Simulation summary

PBEsol run on Si(100)-(2×1) with coadsorbed OH and H (one pair per dimer, all OH along one edge of the dimer row), band of the O-H stretch of OH bonded to Si (one mode per cell) at the reacting site after the step O-H* + MoO2Cl2 → O-MoO2Cl* + HCl, 1.2 nm² cell (remark: the product may have lower forms) finished: harmonic vibrational frequency = 3667 cm^-1
r2SCAN+rVV10 run on amorphous SiO2 with 4.1 OH per nm², band of the skeletal bend at CH bonded to two C and Hf (mixed with the skeletal bend at Hf bonded to five C, two N and O; bend of CH bonded to two C and Hf; the higher in wavenumber of 2 such; 2 modes per cell) at the reacting site before the step O-H* + O-Hf(C5H5)(NMe2)2* → (O)2Hf(C5H5)(NMe2)* + HNMe2 (earlier: HfCp(NMe2)3 binds at O-H and loses NMe2 as HNMe2), 1.5 nm² cell (remark: such values missed their lab check in r2SCAN+rVV10; one small patch, and a learned potential made the glass) finished: intensity-weighted average harmonic wavenumber = 862 cm^-1